cubic Cr<sub>3</sub>CuN (Pm-3m) / PBE (remark: doubtful: the average over energy may be far from the value at the Fermi level itself, and can even change the other way) / electronic density of states near the Fermi level (within about 0.4 eV): 1.239 states/eV per atom
monoclinic Be<sub>3</sub>Cu (C2/m), neutral Va<sub>Be</sub> (site 2 of 3), 24-atom supercell / PBE / electronic density of states near the Fermi level (within about 0.4 eV): 0.178 states/eV per atom
orthorhombic Mo<sub>3</sub>NbSe<sub>8</sub> (Imm2) / r2SCAN+rVV10 (remark: doubtful: the average over energy may be far from the value at the Fermi level itself, and can even change the other way) / electronic density of states near the Fermi level (within about 0.4 eV): 0.265 states/eV per atom
monoclinic GeSiTi (C2/c), neutral Ge<sub>Ti</sub>, 36-atom supercell / PBE / electronic density of states near the Fermi level (within about 0.4 eV): 0.424 states/eV per atom
cubic niobium (Im-3m), neutral Va<sub>Nb</sub>, 32-atom supercell / PBEsol (remark: doubtful) / electronic density of states near the Fermi level (within about 0.4 eV): 1.226 states/eV per atom
TaW2C3 (P-6m2) / PBE / electronic density of states near the Fermi level (within about 0.4 eV): 0.369 states/eV per atom
spinel Co<sub>2</sub>CuS<sub>4</sub> / PBEsol / electronic density of states near the Fermi level (within about 0.4 eV): 0.485 states/eV per atom / energy relative to the composition-weighted average of Co<sub>3</sub>S<sub>4</sub> and Cu<sub>3</sub>S<sub>4</sub> in their Fd-3m forms: -120.0 meV atom⁻¹
cubic AuBe (P2<sub>1</sub>3), neutral Be<sub>Au</sub>, 32-atom supercell / PBEsol / electronic density of states near the Fermi level (within about 0.4 eV): 0.202 states/eV per atom